Crystal; Theory; Remark; Reaction energy relative to isolated adsorbed species, without coadsorbate interactions [eV]
the reaction N2* → 2 N* on N/Ti-terminated TiN(100); rev-vdW-DF2; not checked against measurements; 2.48